hexagonal Sr4Nb2O9 [P6_3/m]; G₀W₀@r2SCAN, with spin-orbit coupling where it matters, averaged at 300 K, over all directions; G0W0 avg. electron mass m*: 2.32 m0
tetragonal LaCo2Ge2(001) [I4/mmm]; r²SCAN; work function: 2.03 eV
orthorhombic Sr3Mg7Ga4(130) [Immm]; r²SCAN; work function: 3.27 eV
hexagonal Hf5Si3N [P6_3/mcm]; r²SCAN; compression modulus: 173 GPa
trigonal K2Pb2Ge2O7 [P-3]; HSE; calculated band gap Eg: 4.06 eV
hexagonal close-packed Os, gap: HSE06; r2SCAN, with independent particles; thickness for OD 3 at 193 nm: 35 nm; Re(ñ) of the film at 193 nm: 1.21; imaginary refractive index k of the film at 193 nm: 3.09
hexagonal Ba2Zn6Ge3 [P-62m]; r²SCAN; magnetic moment: 0.00 Bohr magnetons per atom
orthorhombic ScPdSi [Pnma]; r²SCAN; volumetric mass density: 6.01 g/cm3; energy relative to competing phases: -24 meV per atom; cohesive energy: 5.27 eV per atom; density of states at the Fermi energy: 0.49 per eV per atom